Calculated properties

We ran r2SCAN+D3(BJ) on Li3NaCl2I2 (space group C2, monoclinic) and found that its average ε∞ is 2.706 and its orientationally averaged refractive index in the long-wavelength limit is 1.645. When chalcopyrite-type CuPN2 is calculated with r2SCAN+D4, the average ε∞ is 6.077, the orientationally averaged refractive index in the long-wavelength limit is 2.465 and the optical birefringence (extraordinary minus ordinary) is -0.030.